We ran rev-vdW-DF2 on atomic O adsorbed on Ir(111) precovered with 7.8 CO per nm² (1.03 nm² cell) (remark: this method missed its lab check on clean surfaces) and found that its formation energy referenced to gas-phase H2O and H2 is 0.69 eV and its E_ads − E_ads(clean surface), positive if weaker is 0.25 eV.